When Li3MnH7 (Cm) is calculated with r2SCAN shifted to the HSE06 gap, the index of refraction at 589 nm for light polarized perpendicular to the ab-plane is 1.93, the refractive index na at 589 nm is 2.02 and the refractive index n along [010] at λ = 589 nm is 2.03.